DFT results

Within r2SCAN+D3(BJ), Mg2SnO4 [C2/m, monoclinic] is found to have an average volume per atom of 12.5 Å³/atom.